Simulation summary

bare W(110), reaction Ta(NMe2)5 → Ta(NMe2)4* + NMe2* (Ta(NMe2)5 = pentakis(dimethylamido)tantalum) at a full inhibitor layer of butanethiol (bound by BuSH → C4H9* + S* + ½ H2; 2.7 per nm²), less one molecule per cell,, 1.48 nm² cell, gas at 10 Pa
functional: transition-state theory on optB88-vdW//r2SCAN+rVV10
remark: not checked against measurements; from a constrained structure, not a true saddle; the inhibitors move aside, over an unknown barrier; with estimated vibrations
activation energy for reaction out of the adsorbed state from the Arrhenius equation at 250 °C: 1.11 eV
decadic logarithm of the rate coefficient in s⁻¹ for reaction out of the adsorbed state at 250 °C: -1.1
base-10 logarithm of the per-site forward rate in s⁻¹ at 250 °C, assuming no reverse reaction: -3.8

amorphous SiO2 with 4.1 OH per nm², carrying the product of O-H* + Ru(EtCp)(dmpd) → O-Ru(EtCp)* + Hdmpd, reaction Ru(EtCp)* + H2 → RuH* + EtCpH, 10 Pa gas pressure, 1.45 nm² cell
functional: transition-state theory on HSE06-D3(BJ)//r2SCAN+rVV10
remark: not checked against measurements; one patch of a glass that a learned potential made; the precursor's own reaction is doubtful; the reference surface isn't in its lowest form; the reference surface relaxed to a lower form; the saddle may be that of another motion; the slab has a lower form; with estimated vibrations
activation energy for reaction out of the adsorbed state from the Arrhenius equation at 250 °C: 1.57 eV
decadic logarithm of the rate coefficient in s⁻¹ for reaction out of the adsorbed state at 250 °C: -2.4
base-10 logarithm of the reverse rate coefficient in s⁻¹ at 250 °C: 2.8
base-10 logarithm of the per-site forward rate in s⁻¹ at 250 °C, assuming no reverse reaction: -9.5

a-Si3N4 surface bearing 4.3 NH2 groups and 4.3 NH groups per nm², reaction N-H* + Ru(EtCp)(dmpd) → N-Ru(EtCp)* + Hdmpd (Ru(EtCp)(dmpd) = (2,4-dimethylpentadienyl)(ethylcyclopentadienyl)ruthenium) at a full inhibitor layer of acetylacetone (enol) (bound by Hacac + NH2* → C5H7O2* + NH3; 3.4 per nm²), 10 Pa gas pressure, 1.16 nm² cell
functional: transition-state theory on rev-vdW-DF2//r2SCAN+rVV10
remark: not checked against measurements; from a constrained structure, not a true saddle; its edge-sharing tetrahedra may be unusually reactive; one patch of a glass that a learned potential made; other bonds change too; the slab has a lower form; with estimated vibrations
activation energy for reaction out of the adsorbed state from the Arrhenius equation at 250 °C: 6.04 eV
decadic logarithm of the rate coefficient in s⁻¹ for reaction out of the adsorbed state at 250 °C: -43.9
log10 γ (γ = reaction probability per collision) at 250 °C: -57.6

amorphous Al2O3 film surface with an areal OH density of 7.2/nm², reaction Mo(CO)6 → Mo(CO)5* + CO at a full inhibitor layer of bis(dimethylamino)dimethylsilane (bound by SiMe2(NMe2)2 + H* → SiC4H12N* + C2H7N; 1.8 per nm²), less one molecule per cell,, 10 Pa gas pressure, 1.11 nm² cell
functional: transition-state theory on optB88-vdW//r2SCAN+rVV10
remark: not checked against measurements; an unconfirmed saddle; one patch of a glass that a learned potential made; the slab has a lower form; with estimated vibrations
activation energy for reaction out of the adsorbed state from the Arrhenius equation at 250 °C: 1.08 eV
decadic logarithm of the rate coefficient in s⁻¹ for reaction out of the adsorbed state at 250 °C: 1.7
base-10 logarithm of the reverse rate coefficient in s⁻¹ at 250 °C: 6.3
log10 γ (γ = reaction probability per collision) at 250 °C: -6.9

clean (0001) surface of ruthenium, reaction Ru(tmm)(CO)3 → C7H5O3Ru* + H* (by C-H scission; Ru(tmm)(CO)3 = tricarbonyl(trimethylenemethane)ruthenium) at a full inhibitor layer of CF3COOH (bound by CF3COOH → C2O2F3* + ½ H2; 6.3 per nm²), less one molecule per cell,, 10 Pa gas pressure, 1.57 nm² cell
functional: transition-state theory on r2SCAN+rVV10
remark: not checked against measurements; from a constrained structure, not a true saddle; the inhibitors move aside, over an unknown barrier; the top may be a constrained point on the way into the layer; with estimated vibrations
activation energy for reaction out of the adsorbed state from the Arrhenius equation at 250 °C: 1.96 eV
log10 of the frequency factor for reaction of the adsorbed molecule in s⁻¹ at 250 °C: 12.1
decadic logarithm of the rate coefficient in s⁻¹ for reaction out of the adsorbed state at 250 °C: -6.8
base-10 logarithm of the reverse rate coefficient in s⁻¹ at 250 °C: -4.7
log10 γ (γ = reaction probability per collision) at 250 °C: -22.0

clean (111) surface of copper, reaction Ru(EtCp)2 → C14H17Ru* + H* (by C-H scission; Ru(EtCp)2 = bis(ethylcyclopentadienyl)ruthenium) at a full inhibitor layer of butylphosphonic acid (bound by BuPO3H2 → PC4H10O3* + ½ H2; 5.4 per nm²), 10 Pa gas pressure, 1.48 nm² cell
functional: transition-state theory on r2SCAN+rVV10
remark: not checked against measurements; a surface atom is drawn up, over an unknown barrier; from a constrained structure, not a true saddle; with estimated vibrations
activation energy for reaction out of the adsorbed state from the Arrhenius equation at 250 °C: 3.72 eV
log10 of the frequency factor for reaction of the adsorbed molecule in s⁻¹ at 250 °C: 13.9
decadic logarithm of the rate coefficient in s⁻¹ for reaction out of the adsorbed state at 250 °C: -21.9
log10 γ (γ = reaction probability per collision) at 250 °C: -35.5